Computed values

| Compound | Symmetry | Theory | ΔEf [eV per atom] |
|---|---|---|---|
| AgYTe2 | P-421m | r2SCAN+rVV10 | -1.08 |
| orthorhombic rubidium sodium platinum sulfide RbNaPtS₂ | Cmc2₁ | r2SCAN+rVV10 | -1.02 |